bare W(110), surface W atom (bonded to 10 W, and to N and Ta of the adsorbate; 0.2 Å above the adsorbate-free surface's top heavy atom) beside the adsorbed product of the step Ta(NMe2)5 → Ta(NMe2)4* + NMe2*, coverage 0.88 per nm² by r²SCAN ΔSCF on r²SCAN+rVV10 geometries (remark: its lab check passed, but had no case like this; the product may have lower forms) -> W 4f7/2 binding energy (referenced to the Fermi level, calibrated to one measured line) 31.20 eV, W 4f7/2 chemical shift referenced to the substrate's own W 4f7/2 line -0.19 eV, W 4f7/2 BE shift from the substrate line (initial-state part only) -0.07 eV, final-state relaxation term in BE(W 4f7/2) − BE(substrate W 4f7/2) -0.12 eV